Li4O(SO4) (space group F-43m) was studied in r2SCAN+rVV10, where its formation energy per atom equals -2.0 eV per atom.